Simulation summary

## orthorhombic strontium tellurate [Pbcn]
r2SCAN results
isochoric specific heat at 298 K: 0.404 J/(g K)

## orthorhombic chromium(II) orthosilicate [Fddd]
r2SCAN+U results
isochoric specific heat at 298 K: 0.624 J/(g K)

## rhombohedral VCrGa₂O₆ [R3]
r2SCAN+U results
isochoric specific heat at 298 K: 0.542 J/(g K)

## aurivilliusite (Hg₂OI)
r2SCAN+rVV10 results
isochoric specific heat at 298 K: 0.169 J/(g K)

## delafossite copper gallium oxide [R3̄m]
r2SCAN results
isochoric specific heat at 298 K: 0.464 J/(g K)

## Ca5Sb3F [I4/mcm]
r2SCAN+rVV10 results
isochoric specific heat at 298 K: 0.364 J/(g K)

## pyr-iron(III) fluoride
r2SCAN+U results
isochoric specific heat at 298 K: 0.731 J/(g K)

## monoclinic FeBa₁₂Si₃S₂₀ [Pm]
r2SCAN+rVV10 results
isochoric specific heat at 298 K: 0.338 J/(g K)